Computed values

LDA run on TcAuF6 (R-3) (remark: doubtful: it includes the strain energy of another functional's geometry) finished: formation energy = -1.72 eV atom⁻¹
mBJ run on Sn3GeO8 (Pmmm), +0.5% biaxial strain parallel to (010) finished: m_h* (harmonic average over directions) = 2.091 m_e
PBEsol run on SrHfS3 (R-3) finished: theoretical minimum direct band gap = 2.418 eV
PET-MAD-S 1.6 (machine-learned potential) run on RbCaClBr2 (Cmcm), on the lattice of KCaClBr2 finished: Voigt–Reuss–Hill shear modulus = 13.56 GPa, Young's modulus (Voigt–Reuss–Hill average) = 34.93 GPa, VRH Poisson's ratio = 0.288, longitudinal sound speed in the polycrystalline material = 3.627 km/s, polycrystalline transverse sound velocity = 1.979 km/s, θ_D^el = 209.7 K